Compound & Symmetry & System & Method & Remark & Result \\
\hline
Mg2TaO4 & Cc & - & DFT (r2SCAN) & - & volumetric mass density 6.18 g cm⁻³; E$_{compound}$ − E$_{competing}$ phases 85 meV atom⁻¹; cohesive energy 6.16 eV/atom \\
orthorhombic Rb$_3$AsTeS$_3$ & Pnma & (111) surface & DFT (r2SCAN) & - & surface energy σ 0.22 J/m2 \\
monoclinic NaAg$_2$Fe$_5$S$_9$ & P2$_1$ & - & DFT (r2SCAN) & - & volumetric mass density 3.62 g cm⁻³; E$_{compound}$ − E$_{competing}$ phases 33 meV atom⁻¹; cohesive energy 3.89 eV/atom \\
cubic Co$_3$MoN$_4$ & P$\bar{4}$3m & species: N2, start: crystal & DFT (r2SCAN) & the crystal is unstable & decomposition energy per N$_2$ released -0.65 eV per molecule \\
orthorhombic Mg$_2$NbN$_3$ & Imm2 & - & DFT (r2SCAN) & - & E$_{form}$ -1.22 eV/atom \\
tetragonal CaLa$_3$Fe$_2$Ti$_2$P$_2$N$_6$ & P4mm & - & DFT (r2SCAN) & - & E$_{form}$ -1.40 eV/atom \\
monoclinic strontium zirconium trioxide (SrZrO$_3$) & P2$_1$/c & - & DFT (r2SCAN) & - & total magnetic moment per atom 0.00 μB per atom \\
HfZrFe4 & F-43m & - & DFT (r2SCAN) & - & bulk modulus 144 GPa \\
monoclinic Hf$_3$V$_2$O$_8$ & P2/m & - & DFT (r2SCAN) & - & largest atom-resolved magnetic moment 1.94 μ_B; saturation magnetisation μ_0M_s 0.00 T; absolute spin polarisation at the Fermi level 100 %; ferromagnetic stabilization energy relative to the lowest competing magnetic order -362.9 meV per magnetic atom \\
orthorhombic AlTaWO$_7$ & Pnna & - & r2SCAN+rVV10 & - & volumetric mass density 7.93 g cm⁻³; E$_{compound}$ − E$_{competing}$ phases 62 meV atom⁻¹; cohesive energy 6.87 eV/atom \\
tetragonal Ni$_2$HfO$_4$ & P4$_1$ & - & r2SCAN+U & - & E$_{form}$ -2.23 eV/atom \\
Sr2LaGaS5 & P21/c & - & PET-MAD, harmonic, on a structure that the potential relaxed and DFT didn't & - & frequency of the softest zone-centre optic mode with a machine-learning interatomic potential (negative when imaginary) 36 cm⁻¹; ML-potential frequency of the top Gamma-point phonon excluding the LO shift 422 cm⁻¹; minimum phonon frequency over cell-doubling q-points with a machine-learned interatomic potential (negative values denote imaginary frequencies) 22 cm⁻¹; MLIP minimum phonon frequency ω$_{min}$ (negative if imaginary, otherwise 0) 0 cm⁻¹; highest phonon wavenumber calculated with a machine-learning force field 424 cm⁻¹; ⟨ω$_{ph}$⟩ (ML potential) 169 cm⁻¹ \\